Calculated properties

Task: estimate the MACE-MPA-0 (machine-learned potential) result for Fe3Co2Ni2 (space group Cm) (+4.5% biaxial strain in the (010) plane).
Answer: energy relative to the unstrained structure 42.80 meV per atom and mean in-plane stress (negative in compression) 11.90 GPa

Q: What does r2SCAN give for Au2BiScO4 (space group P-3m1, #164) ((0001) in-plane biaxial strain of -0.75%)?
A: The energy relative to the unstrained structure is 0.895 meV per atom and the mean in-plane stress (negative in compression) is -0.999 GPa.

Q: What does r2SCAN give for beta-Zn2V2O7 (uniaxial [100] strain of -2.4%)?
A: The energy relative to the unstrained structure is 1.544 meV per atom and the σ_uniaxial (tensile > 0) is -1.694 GPa.

Task: estimate the LDA result for K2TaNbO6 (space group R3m) (-2.25% biaxial strain in the (0001) plane, other dimensions held).
Answer: energy relative to the unstrained structure 18.99 meV per atom and mean in-plane stress (negative in compression) -11.12 GPa

Q: What does PET-MAD-S 1.6 (machine-learned potential) give for Ir2ZnSi2 (space group P-3m1, #164) ((0001) in-plane biaxial strain of +0.5%)?
A: The energy relative to the unstrained structure is 0.520 meV per atom and the mean in-plane stress (negative in compression) is 1.133 GPa.

Q: What does r2SCAN give for ordered Sc0.5In0.5N (space group P3m1, #156) ((0001) in-plane biaxial strain of -3%)?
A: The energy relative to the unstrained structure is 20.16 meV per atom and the mean in-plane stress (negative in compression) is -7.517 GPa.

Task: estimate the GFN1-xTB (tight binding) result for α-Sn ((111) in-plane biaxial strain of +1%).
Answer: energy relative to the unstrained structure 2.340 meV per atom and mean in-plane stress (negative in compression) 1.011 GPa

Q: What does SevenNet-l3i5 (machine-learned potential) give for NaBiF2Br2 (space group P4mm, #99) ((001) in-plane biaxial strain of -1%)?
A: The energy relative to the unstrained structure is 0.628 meV per atom and the mean in-plane stress (negative in compression) is -0.500 GPa.

Task: estimate the PBEsol result for C40 CrSi2 (uniaxial [0001] strain of +1%).
Answer: energy relative to the unstrained structure 1.341 meV per atom and σ_uniaxial (tensile > 0) 3.748 GPa

Task: estimate the LDA result for HfTi3AlN3 (space group P-3m1) (-1% uniaxial strain along [0001]).
Answer: energy relative to the unstrained structure 1.366 meV per atom and σ_uniaxial (tensile > 0) -3.418 GPa

Task: estimate the PBE result for Ba3Cd2As4 (space group C2/m) (-1.2% uniaxial strain along [010]).
Answer: energy relative to the unstrained structure 0.841 meV per atom and σ_uniaxial (tensile > 0) -0.683 GPa

Task: estimate the PET-MAD-S 1.6 (machine-learned potential) result for WC-type MoP (under uniaxial strain of +1.6% in the [11-20] direction, other dimensions fixed).
Answer: energy relative to the unstrained structure 3.815 meV per atom and σ_uniaxial (tensile > 0) 5.291 GPa